Calculated properties

| crystal | space group | functional | remark | mixing enthalpy with respect to I-42m Ag2CdGeS4 and I-42m Ag2CdGeSe4 [meV/atom] |
|---|---|---|---|---|
| Ag2CdGeSe2S2 | C2 | ωB97X | doubtful: it includes the strain energy of another functional's geometry | 4.109 |